First-principles data

At the r2SCAN+rVV10, without spin-orbit coupling, at 300 K level, In2TeS2 (Cmc21) shows an electron DOS mass of 0.21 mₑ and a m*$_{DOS}$,h of 4.55 mₑ.